{"formula": "(1 0 0) W₂MoGe₂Si₄ surface", "sg": "Fmm2, #42", "case": "film thickness 4.6 Å", "xc": "PBEsol", "N(E) within ~0.2 eV of E_F [states/eV per atom]": 0.623}
{"formula": "Pt", "case": "(111) film, about 14 Å thick, with Ru for the outermost Pt", "xc": "PW91", "N(E) within ~0.2 eV of E_F [states/eV per atom]": 1.494}
{"formula": "HfTiSi4", "sg": "F222", "xc": "PBEsol", "N(E) within ~0.2 eV of E_F [states/eV per atom]": 0.352}
{"formula": "(0 0 1) rock salt YSb surface", "sg": "Fm-3m, #225", "case": "film thickness 12.4 Å", "xc": "PBE", "N(E) within ~0.2 eV of E_F [states/eV per atom]": 0.121}
{"formula": "W₃Mn", "sg": "R-3m, #166", "xc": "PBE", "N(E) within ~0.2 eV of E_F [states/eV per atom]": 0.768, "average v_F [10⁵ m/s]": 4.643, "electron spin polarization in an energy window around E_F [%]": 39.89, "maximum local spin moment [μB]": 1.868}
{"formula": "TiPt8", "sg": "I4/mmm", "case": "(001) surface, 5.9 Å film", "xc": "r²SCAN", "remark": "doubtful", "N(E) within ~0.2 eV of E_F [states/eV per atom]": 0.874}
{"formula": "CoFe", "case": "(001) film, about 8 Å thick ({110} on the underlying cubic axes), with Ru for the outermost Fe", "xc": "AM05", "N(E) within ~0.2 eV of E_F [states/eV per atom]": 1.729, "electron spin polarization in an energy window around E_F [%]": -33.60, "maximum local spin moment [μB]": 1.645}
{"formula": "(1 0 0) ordered W₀.₅Mo₀.₅N surface", "sg": "Imm2, #44", "case": "film thickness 5.7 Å", "xc": "PBEsol", "remark": "doubtful", "N(E) within ~0.2 eV of E_F [states/eV per atom]": 0.362}
{"formula": "RuCoPtNi", "sg": "P4mm", "xc": "r²SCAN", "N(E) within ~0.2 eV of E_F [states/eV per atom]": 0.937, "average v_F [10⁵ m/s]": 3.341, "electron spin polarization in an energy window around E_F [%]": -22.12, "maximum local spin moment [μB]": 1.870}
{"formula": "CoCu", "sg": "C2/m", "case": "(100) surface, 16.2 Å film", "xc": "PBEsol", "N(E) within ~0.2 eV of E_F [states/eV per atom]": 0.963, "electron spin polarization in an energy window around E_F [%]": -62.35, "maximum local spin moment [μB]": 1.610}
{"formula": "(11-20) WMoC surface", "sg": "R3m, #160", "case": "film thickness 4.5 Å", "xc": "PBE", "N(E) within ~0.2 eV of E_F [states/eV per atom]": 0.976}
{"formula": "BeFeNi₂", "sg": "P4/mmm, #123", "xc": "PBEsol", "N(E) within ~0.2 eV of E_F [states/eV per atom]": 0.544, "average v_F [10⁵ m/s]": 4.071, "electron spin polarization in an energy window around E_F [%]": -25.04, "maximum local spin moment [μB]": 2.589}